With r2SCAN+U, we obtain for Fe2O3 in Pna21 a C44 of 67.2 GPa, a C55 of 50.6 GPa and a C66 of 81.4 GPa.

With r2SCAN+rVV10, we obtain for BaS₂F₁₀ in C2/c a C44 of 12.9 GPa, a C55 of 9.3 GPa, a C66 of 5.2 GPa, a C15 of -0.5 GPa, a C25 of -0.2 GPa and a C35 of 0.4 GPa.

Calculations on EuCl₃ in P2₁/m with r2SCAN+rVV10 yield a C46 of 0.5 GPa.

With r²SCAN, we obtain for KH4F5 in I41/a a C16 of 0.2 GPa.

Calculations on Gd₂Fe₁₇N₃ in R3̄m with r²SCAN yield a C11 of 256 GPa, a C12 of 92.2 GPa, a C13 of 92.6 GPa, a C33 of 323 GPa, a C44 of 85.3 GPa and a C14 of -0.5 GPa.

With r2SCAN+U, we obtain for Mg8V5O16 in P1 a C44 of 89.5 GPa, a C55 of 74.4 GPa, a C66 of 92.1 GPa, a C14 of -20.1 GPa, a C15 of 0.2 GPa and a C16 of 1.2 GPa.

With r2SCAN+rVV10, we obtain for C₁₄H₂₀N₆NiS₄ in P1̄ a C45 of 1.4 GPa, a C46 of 1.3 GPa and a C56 of -0.6 GPa.

With r2SCAN+U, we obtain for MgV₂O₂F₆ in P1 a C24 of -3.5 GPa, a C25 of -6.4 GPa, a C26 of -7.9 GPa, a C34 of -0.8 GPa, a C35 of -3.0 GPa and a C36 of 1.0 GPa.

With r2SCAN+U, we obtain for Y₂MnF₈ in C2/m a C44 of 72.7 GPa, a C55 of 52.0 GPa, a C66 of 57.7 GPa, a C15 of -26.4 GPa, a C25 of 6.7 GPa and a C35 of 0.2 GPa.

With r²SCAN, we obtain for Mn₂Co₃Zn₃ in Pmmm a C11 of 172 GPa, a C12 of 138 GPa, a C13 of 130 GPa, a C22 of 202 GPa, a C23 of 88.3 GPa and a C33 of 195 GPa.

Calculations on MnV2O6 in C2/c with r2SCAN+U yield a C44 of 22.3 GPa, a C55 of 28.0 GPa, a C66 of 39.9 GPa, a C15 of -2.5 GPa, a C25 of -5.5 GPa and a C35 of -1.8 GPa.

Calculations on Li₂Mg₂Si₄O₁₁ in P1̄ with r²SCAN yield a C45 of 2.1 GPa, a C46 of -5.0 GPa and a C56 of -20.9 GPa.

Calculations on SnV3O8 in Cm with r2SCAN+U yield a C11 of 278 GPa, a C12 of 102 GPa, a C13 of 100 GPa, a C22 of 302 GPa, a C23 of 97.7 GPa and a C33 of 295 GPa.

Calculations on ZrPtZn in Cmcm with r²SCAN yield a C44 of 34.0 GPa, a C55 of 81.2 GPa and a C66 of 69.1 GPa.

With r2SCAN+rVV10, we obtain for C₈H₄Br₆ in C2/c a C44 of 7.7 GPa, a C55 of 5.2 GPa, a C66 of 9.5 GPa, a C15 of -0.4 GPa, a C25 of 2.7 GPa and a C35 of 0.7 GPa.

With r²SCAN, we obtain for sinoite (Si₂ON₂) a C11 of 324 GPa, a C12 of 79.1 GPa, a C13 of 51.5 GPa, a C22 of 247 GPa, a C23 of 30.9 GPa and a C33 of 338 GPa.